Computed values

trigonal Ti₄Mg₂CN (P3̄m1) | HSE06 (remark: without LO-TO splitting) | top zone-centre optical mode: 660 cm^-1
ScRuNiGa (F-43m), on the lattice of ScRuNiAl | PET-OMat-S (machine-learned potential) | softest optical mode frequency at q = 0 (negative if unstable): 179.9 cm^-1
SrCa2O3 (P-3m1), at 6 GPa | HSE06 | calculated electronic band gap: 4.93 eV
Ba3Au2Cu2As4 (P-3m1) | r2SCAN | cell volume per atom: 25.5 Å³/atom
rhombohedral PtRu₂ (R32) | WC | density of states within about 0.2 eV of the Fermi energy: 1.131 states/eV per atom
tetragonal Zn₂HgCdTe₄ (P4̄2m) | DD-RSH-CAM | calculated electronic band gap: 1.47 eV
monoclinic NbLaO₄ (P2/c) | r²SCAN+D3(BJ)-ATM | low-frequency dielectric constant: 17.4; vs lab value: NbLaO4 (C2/c): static permittivity 19.3 (microwave dielectric ceramic)
tetragonal AlGa₂P₃ (I4̄m2), -0.75% equibiaxial strain in (001) | DSH | calculated electronic band gap: 2.27 eV
B2 HfCo (Pm3̄m), keeping the CoIn lattice | LDA | net spin moment: 0.08 μ_B/atom
cubic InNb₆Ta (Pm3̄) | SOGGA11 (remark: without LO-TO splitting) | top zone-centre optical mode: 220 cm^-1
HfAuCuAl (F-43m) | LDA | cell volume per atom: 15.7 Å³/atom
Ca2RhCuGa (Imm2), at 1 GPa | r2SCAN (remark: without LO-TO splitting) | top zone-centre optical mode: 235 cm^-1